First-principles data

Compound & Space group & Theory & Calculated band-gap energy [eV] \\
\hline
Pt$_{3}$AgCd$_{2}$ & P4/mmm & optB88-vdW & 0.0 \\